DFT results

Within BEEF-vdW, Y_La in AlCu3Ga4La2 in P-4m2 (1 in 8) is found to have a N(E) within ~0.4 eV of E_F of 0.468 states/eV per atom.
Within HSE12s, a (111)-cut slab of CLa6Sb2 (about 12 Å thick (on the ordered crystal's own axes)) is found to have a work function φ of 2.9 eV.
Within r2SCAN meta-GGA, PtAuBi2 in R-3m is found to have a N(E) within ~0.4 eV of E_F of 0.404 states/eV per atom.
Vac_Se× (next to 1 Mo and 2 V) in Mo2Se8VW in Pmm2 (24-atom cell) was studied in rVV10, where its N(E) within ~0.4 eV of E_F equals 0.300 states/eV per atom, its spin polarization P close to the Fermi level equals 9.97 %, its total spin moment per cell equals 1.645 μB and its maximum atom-resolved spin moment equals 0.658 μB.
AlV2 in I4/mmm was studied in PET-MAD-S 1.6 (machine-learned potential), where its cell volume per atom equals 14 Å^3/atom.
Ge6Ti2V in C222 was studied in r2SCAN meta-GGA, where its N(E) within ~0.2 eV of E_F equals 0.367 states/eV per atom.
Lu substituting for Sc in ScZr3Co8 in R3m (1 in 4) was studied in r2SCAN+SOC, where its N(E) within ~0.4 eV of E_F equals 1.209 states/eV per atom.
FeLiPtTi in F-43m was studied in DFT (PBEsol), where its elastic stiffness constant C12 equals 119.2 GPa, its elastic stiffness constant C44 equals 67.22 GPa, its maximum atom-resolved spin moment equals 0.892 μB, its Poisson's ratio (Voigt–Reuss–Hill average) equals 0.335, its v_L (polycrystal) equals 4.697 km s⁻¹ and its aggregate shear-wave velocity V_S equals 2.343 km s⁻¹.
Within MACE-MPA-0+D3(BJ) (machine-learned potential), PtS3SeTi in Cm is found to have a B_0 of 43 GPa.
PtSr2Zn(010) surface in Amm2 (4.4 Å film) was studied in DFT (PBEsol), where its γ_surf equals 0.6 J/m^2.
The (010) surface of Ta5Pt in Cmmm (20.2 Å film) was studied in BEEF-vdW, where its work function φ equals 4.8 eV.
Within DD-RSH-CAM, Cu_i× in BrCl3Nb in C2/m (30-atom cell) is found to have a calculated largest energy gap near the Fermi level of 2.061 eV, a calculated energy of the lowest unoccupied state relative to the highest occupied state of 2.061 eV, a total spin moment per cell of 1 μB and a maximum atom-resolved spin moment of 0.368 μB.
The (100) surface of FeCoSn4 in I422 (9.5 Å film) was studied in DFT (PBEsol), where its nearest-neighbor distance averaged over all atoms equals 2.578 Å, its film thickness measured between the outermost atomic centers equals 8.571 Å and its min. internuclear distance equals 2.546 Å.
Within r2SCAN meta-GGA, Bi_Ge in BeCdGeO4 in I-4 (1 in 5) is found to have a total spin moment per cell of 1 μB and a maximum atom-resolved spin moment of 0.174 μB.
CaCo2Sn2(100) surface in I4/mmm (4.2 Å film) was studied in DFT (PBEsol), where its N(E) within ~0.2 eV of E_F equals 1.135 states/eV per atom, its spin polarization P close to the Fermi level equals -49.38 % and its maximum atom-resolved spin moment equals 0.990 μB.
CsIO3(110) surface in Pmn21 (15.0 Å film) was studied in r2SCAN+rVV10, where its conduction band minimum below the vacuum level equals 2.2 eV.